Computed values

| formula | space group | system | functional | remark | surface energy γ [J/m²] |
|---|---|---|---|---|---|
| monoclinic Hg₂Te₅Zn₃(010) | Cm | 4.4 Å thick layer | r²SCAN | - | 0.2 |
| orthorhombic Ga₆PdRu₅(001) | Immm | 19.1 Å thick layer | PET-OMat-S (machine-learned potential) | - | 1.6 |
| tetragonal CoFe₄Pt₃(100) | I4/mmm | 9.4 Å thick layer | PBEsol | - | 2.6 |
| orthorhombic GaO₃V(010) | Cmcm | 6.0 Å thick layer | HSE06 | not the ground state | 0.6 |
| hexagonal Mg₂PtSn(0001) | P6₃/mmc | 8.4 Å thick layer | r²SCAN | - | 0.9 |
| tetragonal Ag₄CoSc₅(110) | P4/mmm | 6.9 Å thick layer | r2SCAN+rVV10 | - | 1.5 |
| hexagonal CaCuMg(101̄0) | P6̄2m | 19.5 Å thick layer | SevenNet-l3i5 (machine-learned potential) | - | 0.5 |
| monoclinic Mo₈TaW₂(100) | C2/m | 11.2 Å thick layer | HSE06 | doubtful: it includes the strain energy of another functional's geometry | 3.9 |
| Au5Cu | P4/mmm | (110) surface, 8.1 Å film | r2SCAN+SOC | - | 1.2 |
| orthorhombic Ge₃HfPd₃Sc₂(010) | Amm2 | 5.8 Å thick layer | HSE06 | doubtful: it includes the strain energy of another functional's geometry | 1.8 |
| tetragonal CdGeS₄Tl₂(001) | I4̄2m | 16.2 Å thick layer | r²SCAN | - | 0.9 |
| IrCo7Ni2 | C2/m | (110) surface, 9.8 Å film | HISS | doubtful: it includes the strain energy of another functional's geometry | 2.0 |
| rhombohedral CdS(112̄0) | R3m | 8.2 Å thick layer | HSE06 | - | 0.4 |
| tetragonal Pd₅Rh(110) | P4/mmm | 5.8 Å thick layer | PBEsol | - | 2.0 |
| tetragonal AlCo₂Ti₂(100) | P4/mbm | 10.1 Å thick layer | MACE-MPA-0 (machine-learned potential) | - | 2.2 |
| monoclinic Mo₈Ta₂W(001) | C2/m | 13.6 Å thick layer | PET-OMat-S (machine-learned potential) | - | 3.2 |
| Zr4C2TeSe | P-6m2 | (11-20) surface, 3.5 Å film | PBEsol | - | 1.6 |
| tetragonal Ba₂HfO₄(001) | I4/mmm | 6.7 Å thick layer | r²SCAN | - | 0.6 |
| tetragonal AlBaInTe₄(101) | P4/nbm | 8.1 Å thick layer | vdW-DF3-opt1 | doubtful: it includes the strain energy of another functional's geometry | 0.5 |
| tetragonal NbRu₃Ta₂(110) | P4/mmm | 8.6 Å thick layer | PET-MAD-S 1.6 (machine-learned potential) | - | 2.5 |
| monoclinic CdMgSSe(010) | Pm | 14.6 Å thick layer | HSE06 | - | 0.4 |
| monoclinic PtSr₂Zn(100) | P2₁/m | 11.5 Å thick layer | N12 | doubtful: it includes the strain energy of another functional's geometry | 0.5 |
| Cd2SnS2Se | P3m1 | (11-20) surface, 5.9 Å film | PET-OMat-S (machine-learned potential) | - | 0.4 |
| orthorhombic CHf₆N₅(010) | Cmmm | 6.8 Å thick layer | r²SCAN | - | 1.5 |
| tetragonal Al₅Pd₂Zr(100) | I4/mmm | 6.1 Å thick layer | EAM (force field) | - | 1.1 |
| hexagonal AsFeMn(101̄0) | P6̄2m | 10.7 Å thick layer | HSE06 | doubtful: it includes the strain energy of another functional's geometry | 0.7 |
| Ba2N2At | C2/c | (010) surface, 4.4 Å film | r²SCAN | - | 0.4 |
| tetragonal BaGe₂Mg₂(100) | I4/mmm | 9.2 Å thick layer | HSE06 | doubtful: it includes the strain energy of another functional's geometry | 0.9 |
| orthorhombic Ba₂IrO₃(010) | Immm | 8.0 Å thick layer | SevenNet-0 (machine-learned potential) | - | 0.7 |
| tetragonal AcBrO(100) | P4/nmm | 6.4 Å thick layer | MACE-MPA-0 (machine-learned potential) | - | 0.7 |
| orthorhombic Li₂O₃Si(110) | Cmc2₁ | 14.0 Å thick layer | PBEsol+D3(BJ) | doubtful: it includes the strain energy of another functional's geometry | 1.3 |
| AgInSn3 | C2/m | (001) surface, 11.6 Å film | LDA | doubtful: it includes the strain energy of another functional's geometry | 0.5 |